Compound; Space group; Functional; Remark; Calculated energy gap [eV]; measured
ordered CdSn₀.₅Si₀.₅P₂; I-4; r2SCANh; -; 2.11; -
Ga1 O6 Tb3; Cmc2₁; r2SCANh; 4f levels left out; 5.19; -
Al2 Ge4 O11; P-1; DD-RSH-CAM with spin-orbit coupling; -; 6.21; -
GaGeO3; P-31m; DFT-HSE06; -; 3.93; -
Ca3 Na6 O12 U2; C2; DFT-HSE06; -; 3.79; -
tricalcium aluminate; R3c; DFT-HSE06; -; 5.60; -
O6 Sr1 Te1 Ti1; P312; DFT-HSE06; -; 4.30; -
As1 Sb3 Te6; Cm; r2SCAN+D4; -; 0.39; -
Ca2 Gd1 O6 Ru1; P2₁/c; DFT-HSE06; -; 2.49; -
Ni13 Zn3; Im-3m; DFT-r2SCAN; -; 0.00; -
Bi1 Lu1 O3; R3c; r2SCANh; -; 4.25; -
Cd1 O9 Sn3 Ta2; Cm; G0W0 with spin-orbit coupling; -; 3.51; -
chalcopyrite CdSiAs2; I-42d; an optimally tuned hybrid with spin-orbit coupling; -; 1.41; band gap = 1.55 eV (chalcopyrite, at Γ)
Ra1 Se3 V1; Cmc2₁; DFT-HSE06; -; 1.20; -
Ni3 Zn4; P6₃/m; DFT-r2SCAN; -; 0.00; -
keatite (silica); -; r2SCAN+rVV10; -; 6.26; SiO2 (quartz, P3121): band gap = 9.0 eV (approximate)